DFT results

| Formula | Space group | System | Theory | Remark | Result |
|---|---|---|---|---|---|
| HfZrTi2Si8 | Cm | Mg incorporated on the Ti sublattice (Mg_Ti), 1 in 4 | LDA | - | electronic DOS in a window of about ±0.4 eV centered on the Fermi energy 0.259 states/eV per atom |
| RuPt | P4/mmm | under -1.6% of biaxial strain in the (001) plane | GGA-PBEsol | - | electronic DOS in a window of about ±0.4 eV centered on the Fermi energy 1.271 states/eV per atom |
| InGaAl6 | Immm | - | GGA-PBEsol | - | electronic DOS in a window of about ±0.4 eV centered on the Fermi energy 0.405 states/eV per atom; mixing enthalpy with respect to Cmmm GaAl3 and Cmmm InAl3 8.286 meV per atom |
| Mn2Co2N | Cmmm | - | r²SCAN | - | electronic DOS in a window of about ±0.4 eV centered on the Fermi energy 0.568 states/eV per atom; spin polarization P close to the Fermi level -10.55 %; highest spin magnetic moment among all atomic sites 2.514 μ_B |
| MnFe2Pt4Ni5 | P4mm | Au incorporated on the Ni sublattice (Au_Ni) (next to 4 Fe, 4 Ni and 4 Pt), 20% Au | GGA-PBE | - | electronic DOS in a window of about ±0.4 eV centered on the Fermi energy 0.907 states/eV per atom; spin polarization P close to the Fermi level -38.51 %; net magnetic moment of the simulation cell (spin only) 13.47 μ_B; highest spin magnetic moment among all atomic sites 3.366 μ_B |
| ZrSnTe4 | P-3m1 | Bi incorporated on the Te sublattice (Bi_Te) (next to 3 Zr), 25% Bi | rev-vdW-DF2 | - | electronic DOS in a window of about ±0.4 eV centered on the Fermi energy 0.641 states/eV per atom |
| TaMoS3Se | P3m1 | - | vdW-DF-cx | - | electronic DOS in a window of about ±0.4 eV centered on the Fermi energy 0.355 states/eV per atom |
| HfTiSi4 | P-1 | - | LDA | - | electronic DOS in a window of about ±0.4 eV centered on the Fermi energy 0.282 states/eV per atom |
| ScSbSeTe2 | R3m | P substituting for Te (next to 3 Sc), 1 in 14 | PBE+D3(BJ) | doubtful | electronic DOS in a window of about ±0.4 eV centered on the Fermi energy 0.116 states/eV per atom |
| α-AgF2 | Pbca | - | PBE+rVV10L | - | electronic DOS in a window of about ±0.4 eV centered on the Fermi energy 0.563 states/eV per atom |
| 3R-NbS2 | - | Cl incorporated on the S sublattice (Cl_S) (site 1 of 2), 12.5% Cl | GGA-PBE | - | electronic DOS in a window of about ±0.4 eV centered on the Fermi energy 0.514 states/eV per atom |
| rock-salt BP | - | - | GFN1-xTB (tight binding) | - | electronic DOS in a window of about ±0.4 eV centered on the Fermi energy 0.329 states/eV per atom |
| SnGe | P6_3mc | - | r²SCAN | - | electronic DOS in a window of about ±0.4 eV centered on the Fermi energy 0.046 states/eV per atom; shear modulus (VRH average) 35.89 GPa; E_Hill 88.37 GPa; elastic stiffness coefficient c11 107.3 GPa; elastic stiffness coefficient c12 33.25 GPa; elastic stiffness coefficient c13 21.73 GPa |
| CsCl-type MgTl | - | - | GGA-PBEsol | - | electronic DOS in a window of about ±0.4 eV centered on the Fermi energy 0.370 states/eV per atom |
| Cu3Al | P2_1/m | - | revPBE | - | electronic DOS in a window of about ±0.4 eV centered on the Fermi energy 0.273 states/eV per atom |
| Pd | Fm-3m | Ag on a lattice site (Ag_Pd), 1 in 27 | r²SCAN | - | electronic DOS in a window of about ±0.4 eV centered on the Fermi energy 1.680 states/eV per atom |
| A15 Ti3Ir | - | Pt incorporated on the Ir sublattice (Pt_Ir), 1 in 8 | r²SCAN | - | electronic DOS in a window of about ±0.4 eV centered on the Fermi energy 1.209 states/eV per atom |
| Ge3Si3C2 | P3m1 | neutral vacant Si site (Va_Si) (site 1 of 3), 32-atom cell | GFN1-xTB (tight binding) | - | electronic DOS in a window of about ±0.4 eV centered on the Fermi energy 0.191 states/eV per atom |
| InP3 | R-3m | As incorporated on the P sublattice (As_P), 16.7% As | GGA-PBE | doubtful | electronic DOS in a window of about ±0.4 eV centered on the Fermi energy 0.155 states/eV per atom |
| Th4AsP3Te4 | I-42m | - | r²SCAN | doubtful | electronic DOS in a window of about ±0.4 eV centered on the Fermi energy 0.234 states/eV per atom |
| TaWS3Se | P3m1 | In incorporated on the Ta sublattice (In_Ta), 1 in 4 | LDA | - | electronic DOS in a window of about ±0.4 eV centered on the Fermi energy 0.252 states/eV per atom |
| Mn2SSe | C2/m | P incorporated on the Se sublattice (P_Se), under +3.6% of biaxial strain in the (11-20) plane ({110} on the underlying cubic axes), 1 in 9 | r²SCAN | not the ground state | electronic DOS in a window of about ±0.4 eV centered on the Fermi energy 0.319 states/eV per atom; spin polarization P close to the Fermi level 17.49 %; net magnetic moment of the simulation cell (spin only) 85.25 μ_B; highest spin magnetic moment among all atomic sites 4.245 μ_B |
| Ga2NP | P3m1 | Ge incorporated on the Ga sublattice (Ge_Ga) (next to 1 N), 1 in 18 | GGA-PBEsol | - | electronic DOS in a window of about ±0.4 eV centered on the Fermi energy 0.065 states/eV per atom |
| WMoSi4 | P21/m | neutral Si vacancy (next to 3 Mo, 5 Si and 2 W), 24-atom cell | LDA | - | electronic DOS in a window of about ±0.4 eV centered on the Fermi energy 0.387 states/eV per atom |